Calculated properties

Calculations on ordered GaSe0.5S0.5 in No. 186 (+0.75% biaxial strain in the (0001) plane) with r²SCAN (remark: doubtful) yield a CBM effective mass of 0.18 m₀.
Calculations on ordered Mg0.5Zn0.5Te in No. 115 (+2.4% biaxial strain in the (110) plane, other dimensions held) with SCAN yield a CBM effective mass of 0.14 m₀.
Calculations on Al2BN3 in No. 156 (at 4 GPa) with r²SCAN yield a volume of 8.8 A^3/atom.
Calculations on a 2D sheet of Ta3VSe8 with GGA-PBEsol (remark: doubtful: it includes the strain energy of another functional's geometry) yield a ΔEf of -0.74 eV atom⁻¹.